Computed values

With LAK on r2SCAN geometries, we obtain for a Ga atom (bonded to 4 O; 3.22 Å from the defect) at an O vacancy holding one H (charge -1; as H on metal; the missing O was bonded to 1 In, 1 Ga and 1 Zn; nearest metals In at 1.9 Å, Ga at 2.1 Å, Zn at 2.1 Å, Ga at 2.8 Å and Ga at 3.2 Å) in InGaZnO4 (amorphous) (remark: such values missed their lab check; a learned potential made the glass; it may ionize in a larger cell; metals trap two of the electrons, and in HSE06 such forms are almost never as stable as charge +1) a C_Q (e²qQ/h) of ⁷¹Ga of -20.1 MHz. Calculations on a Ga atom (bonded to 4 O; 3.87 Å from the defect) at an O vacancy (charge +2; the missing O was bonded to 3 Ga; nearest metals Ga at 2.5 Å, Ga at 2.7 Å, Ga at 3.3 Å, Zn at 3.3 Å and Zn at 3.4 Å) in amorphous phase of In-Ga-Zn-O with 1:2:1 cation stoichiometry with LAK on r2SCAN geometries (remark: such values missed their lab check; a learned potential made the glass; includes a lasting rearrangement of the glass) yield a C_Q (e²qQ/h) of ⁷¹Ga of 13.3 MHz. Calculations on a Ga atom (bonded to 5 O; 3.93 Å from the defect) at an O vacancy holding one H (charge +1; as H on metal; the missing O was bonded to 3 Ga; nearest metals Ga at 1.7 Å, Ga at 1.9 Å, Ga at 2.5 Å, Ga at 3.1 Å and Ga at 3.5 Å) in Ga2O3 (amorphous) with r2SCAN meta-GGA (remark: such values missed their lab check; a learned potential made the glass) yield a C_Q (e²qQ/h) of ⁷¹Ga of -12.5 MHz and an EFG asymmetry parameter η of 0.54. With LAK on r2SCAN geometries, we obtain for a Ga atom (bonded to 4 O; 3.88 Å from the defect) at interstitial H (charge -1; as a hydroxyl; nearest metals Zn at 2.5 Å, Ga at 2.5 Å, Ga at 2.6 Å, Ga at 2.8 Å and Ga at 3.2 Å) in amorphous phase of In-Ga-Zn-O with 2:3:1 cation stoichiometry (remark: such values missed their lab check; a learned potential made the glass; metals trap two of the electrons, and in HSE06 such forms are almost never as stable as charge +1) a C_Q (e²qQ/h) of ⁷¹Ga of -17.7 MHz.